- monoclinic ZrO2 in P21/c, C on O's site next to Mg on Zr's site, charge +2, at a 3-fold site of O, C1 symmetry, local vibrational mode: the highest of 3, mainly a stretch of O-C: PBEsol at r2SCAN's lattice (remark: its lab check passed, but had no case like this) harmonic wavenumber 1254 cm-1
- α-cristobalite SiO2(101) with a single-silanol density of 4.9 nm⁻², band of the bend of OH bonded to Si (mixed with the bend of CH bonded to two C and Ru; 2 modes per cell) at the reacting site after the step O-H* + Ru(EtCp)(dmpd) → O-Ru(EtCp)* + Hdmpd (dmpd = 2,4-dimethylpentadienyl), cell covering 1.6 square nanometres: DFT (PBEsol) (remark: such values missed their lab check in r2SCAN+rVV10; the product may have lower forms) harmonic wavenumber (intensity-weighted mean) 1045 cm-1